First-principles data

According to HSE06, NiPtAg2O4 (space group P2/m) (-3% uniaxial strain along [010]) has a longest center-to-vertex distance in the Ni coordination polyhedron of 1.870 Å and a mean lateral strain ε_lat of 0.682 %. According to r2SCAN, MnP-type nickel monosilicide (space group Pnma) (-2% uniaxial strain along [100]) has a longest center-to-vertex distance in the Ni coordination polyhedron of 2.697 Å and a mean lateral strain ε_lat of 0.679 %. According to r2SCAN, Nb5Ni (space group Cmmm) (at 5 GPa) has a longest center-to-vertex distance in the Ni coordination polyhedron of 3.275 Å and a ΔV/V0 of -2.585 %.